DFT results

Crystal, Case, Theory, Remark, Result
bare Rh(111) surface, "surface Rh atom (bonded to H and 9 Rh, and to Si of the adsorbate; 0.1 Å above the adsorbate-free surface's top heavy atom; one of 4 alike) beside reacted Si2H6 (split into H2Si2 (on Rh) and 4 × H (on Rh)), adsorbed at an areal density of 1.01/nm²", r2SCAN+rVV10, other products may be lower, d_Rh-H 1.80 Å; lower end of the Rh–Rh bond-length range 2.67 Å; longest Rh–Rh bond length 2.78 Å; Rh(surface)-Si(adsorbate) bond distance 2.28 Å
"indium zinc oxide (amorphous, 1 In per 3 Zn)", "random atom, without defects", r2SCAN ΔSCF, not checked against measurements; a learned potential made the glass, "mean O 1s core-level binding-energy shift over 32 sites (relative to the O mean in the defect-free film) 0.02 eV; ΔBE(O 1s) relative to the O mean in the defect-free film (min of 32 sites) -0.66 eV; highest of 32 site-resolved oxygen 1s binding-energy shifts, with the oxygen mean in the defect-free film taken as zero 0.57 eV; 1σ spread of the O 1s core-level binding-energy shift over 32 sites 0.29 eV; relative O 1s binding energy (O mean in the defect-free film set to zero), mean across the 6 sites with 2 In + 2 Zn coordination 0.04 eV; relative O 1s binding energy (O mean in the defect-free film set to zero), mean across the 3 sites with 3 In + 1 Zn coordination 0.06 eV"
"indium gallium oxide (amorphous, 1 In per 1 Ga)", "O atom (neighbours Ga at 1.97 Å (which has 5 O), In at 2.13 Å (6 O), In at 2.19 Å (6 O); 2.42 Å from the defect) at interstitial H (charge -1; as H on metal; nearest metals Ga at 1.6 Å, Ga at 2.0 Å, Ga at 2.8 Å, In at 3.2 Å and In at 3.2 Å)", r2SCAN, "not checked against measurements; a learned potential made the glass; usually not the lowest form at this charge; without the cell's charged background, about 0.2 eV higher per unit of positive charge; with the core hole its sign may differ", initial-state O 1s core-level shift (CLS) from the mean O binding energy in the defect-free film -0.16 eV; initial-state O 1s core-level shift (CLS) from the same atom's binding energy in the pristine structure -0.56 eV
the aqueous cleavage of the Si-O bond of Si(OSiH3)(OH)2-OSiH3 (a cluster model of SiO2) by HF, "2 further explicit waters, etchant at 1 mol/L, associative path", LC-ωPBE-D3(BJ)/SMD//B3LYP-D4, this method missed its lab check; the change with temperature is unreliable, per-bond log10 TST rate (rate in s⁻¹) for 1 M etchant at T = 80 °C 0.7
5-layer stack of WS2 in AbA CaC AcA BaB AbA stacking, "sites labeled bottom to top, uppercase for anions and lowercase for cations", rev-vdW-DF2 with spin-orbit coupling, not checked against measurements, CB edge position (0.53 of the way from the zone centre to K) vs. top vacuum level -4.337 eV; fraction of the CBM state localized on layer 1 from the bottom 1 %; fraction of the CBM state localized on layer 2 from the bottom 7 %; fraction of the CBM state localized on layer 3 from the bottom 31 %; fraction of the CBM state localized on layer 4 from the bottom 50 %; fraction of the CBM state localized on layer 5 from the bottom 11 %
hydroxylated α-Al₂O₃(0001) with 15.3 bridging OH/nm², "reaction O-H* + O-Si(SiCl3)Cl2* → (O)2Si(SiCl3)Cl* + HCl (later ligand exchange; following O-H* + Si2Cl6 → O-Si(SiCl3)Cl2* + HCl; the grafted Si is bonded to one O and two OH of the surface; SiCl3 = trichlorosilyl), 1.37 nm² surface cell", r2SCAN+rVV10, other bonds change too; the saddle covers only part of the step, zero-point energy correction to the activation energy -0.08 eV
V_O near the a-SiO₂/a-InGaZnO₄ interface, distance from interface 2 into the amorphous InGaZnO₄: 1.2 Å, HSE06, one site in one model; a metastable level; the glass itself may hold the carrier; this method missed its lab check, +1/0 CTL referenced to the VBM of amorphous InGaZnO₄ 1.78 eV
wurtzite-type Al₀.₇₅Sc₀.₂₅N doped with calcium on 2.08% of the cation sites and oxygen on 2.08% of the anion sites, "zero stress, one Al₃₅Sc₁₂CaN₄₇O special quasirandom structure (SQS)", r2SCAN+rVV10, this method missed its lab check, "ion-clamped dielectric constant perpendicular to c 4.80; extraordinary component of the high-frequency dielectric tensor, E ∥ c 4.98"